Computed values

crystal, case, method, remark, result
"oxidative addition of CH4 to Rh(hfac)(CO) in the gas phase, giving RhH(hfac)(CH3)(CO)", hfac: hexafluoroacetylacetonate, ωB97X-D3(BJ), "a species has a lower, rearranged form", d(C–H) of the broken bond in the product 2.40 Å; MBO of the broken C–H bond in the product 0.05; new Rh–C bond length in the product 2.03 Å; Mayer bond index for the Rh-C bond formed in the product 1.04; new Rh–H bond length in the product 1.50 Å; Mayer bond index for the Rh-H bond formed in the product 0.96
SiO2-on-silicon system with (001) substrate orientation, O atom (bonded to 2 Si at 1.63 Å with an angle of 129°; 2.8 Å from the defect's centre; 2.1 Å into the amorphous SiO2 from the interface) at an O dangling bond (backed by one Si) with added OH (charge 0; 3.0 Å into the amorphous SiO2 from the interface) in a stack, HSE, one small model of the interface, ground-state intrinsic atomic orbital (IAO) charge on the oxygen atom -0.91 e
bare (110)-oriented W, "band of the wag of CH2 bonded to C and Ru (2 modes per cell) at the reacting site after the step Ru(dmbd)(CO)3 → Ru(dmbd)(CO)2* + CO* (dmbd = 2,3-dimethylbutadiene), 1.1 nm² cell", r²SCAN+rVV10, such values missed their lab check in r2SCAN+rVV10; the product may have lower forms, minimum harmonic wavenumber among the band's modes 917 cm^-1; harmonic wavenumber of the highest mode in the band 939 cm^-1
TiN(111) (1 ML NH on the next-layer N sites), "band of the N-H stretch of weakly hydrogen-bonded NH bonded to three Ti (4 modes per cell) at the reacting site after the step N-H* + MoO2Cl2 → N-MoO2Cl* + HCl, 0.9 nm² cell", rev-vdW-DF2, not checked against measurements; an idealized termination; the product may have lower forms, infrared band strength per cell for out-of-plane polarisation 51 km/mol
transition state of the gas-phase abstraction Cu(P(CH3)3)(acac) + H → Cu(CH3C(O)CHC(CH2)O)(P(CH3)3) + H2, doublet path; acac: acetylacetonate, ωB97X-D3(BJ), -, imaginary frequency ν‡ (absolute value) 1462 cm^-1; net charge of the first reactant fragment from Hirshfeld population analysis 0.02 e; net unpaired spin population on the atoms from the first reactant 0.55
H-covered Ge(111), "reaction GeCl2(g) + H* → GeHCl2* (insertion in a surface bond) at a surface Ge atom, 1.25 nm² cell", transition-state theory on HSE06-D3(BJ)//r²SCAN+rVV10 with a ωB97M-V cluster correction, not checked against measurements, "common logarithm of the barrier-crossing frequency per free site, in s⁻¹, from the gas at 1 Torr and 300 °C -5.1; common logarithm of the barrier-crossing frequency per free site, in s⁻¹, from the gas at 1 Torr and 400 °C -4.1; common logarithm of the barrier-crossing frequency per free site, in s⁻¹, from the gas at 1 Torr and 500 °C -3.4; log10 of the rate coefficient in s⁻¹ for crossing the barrier out of the adsorbed state at 300 °C 2.1; log10 of the rate coefficient in s⁻¹ for crossing the barrier out of the adsorbed state at 400 °C 3.6; log10 of the rate coefficient in s⁻¹ for crossing the barrier out of the adsorbed state at 500 °C 4.8"
"hydroxylated monoclinic HfO2(-111), with 2.3 terminal OH and 2.3 bridging OH per nm²", "surface O atom (bonded to 2 Hf, and to Ta of the adsorbate; 0.6 Å below the adsorbate-free surface's top heavy atom) beside the adsorbed product of the step O-H* + Ta(NMe2)5 → O-Ta(NMe2)4* + HNMe2, coverage 0.76 per nm²", r²SCAN ΔSCF on r²SCAN+rVV10 geometries, "its lab check passed, but had no case like this; the product may have lower forms", binding energy E_b of the oxygen 1s level with respect to the vacuum level of the surface without adsorbates (calibrated to one measured line) 535.09 eV; O 1s binding energy shift relative to the substrate peak -0.12 eV; O 1s BE shift from the substrate line (initial-state part only) -0.05 eV; final-state (screening) contribution to the O 1s binding energy shift from the substrate line -0.07 eV
"fluorinated monoclinic ZrO2(-111), with 18.0 F per nm²", "reaction Zr(hfac)4* → Zr vacancy + Zr(hfac)4(g) at a top Zr atom (originally bonded to 6 F; already out on the surface, 6.4 Å from its lattice site), in a rebuilt form of the surface, 1.33 nm² cell", HSE06-D3(BJ)//r²SCAN+rVV10, "not checked against measurements; crowded by its periodic images; the last uptake includes an O atom's return to its site; the surface has many rebuilt forms, and lower ones may exist; the surface is metastable, as it has a lower form", energy cost of releasing the etch product from the surface into the gas phase 2.32 eV